trigonal BGaP$_2$ (space group P3m1) (+1.6% biaxial strain parallel to (10$\bar{1}$0)) was studied in WC (remark: doubtful: the gap is so narrow that the bands may be crossed or inverted), where its calculated smallest direct gap equals 0.922 eV.